First-principles data

When Tl3In2Cl2Br3 (space group Cm) is calculated with DFT (PBEsol) (remark: doubtful), the electron effective mass is 0.28 m_0.
When rubidium hexafluoroiridate(V) (space group R-3m) is calculated with hybrid DFT (HSE06) (remark: doubtful), the electron effective mass is 7.15 m_0.
We ran hybrid DFT (HSE06) on ordered CaSe0.25Te0.75 (space group R3m) and found that its electron effective mass is 0.31 m_0.
When In2Se2S (space group Cm) is calculated with rVV10, the electron effective mass is 0.07 m_0.
When KNaC2N2 (space group C2/c) is calculated with DFT (r2SCAN), the electron effective mass is 0.88 m_0.
We ran DFT (PBEsol) on Sr3CaSO3 (space group Pm-3m) and found that its electron effective mass is 0.47 m_0.
We ran DFT (PBEsol) on Pb6ZnS2Se5 (space group R3m) and found that its electron effective mass is 0.77 m_0.
When ordered Sr0.5Ca1.5NF (space group R-3m) is calculated with DFT (r2SCAN), the electron effective mass is 0.44 m_0.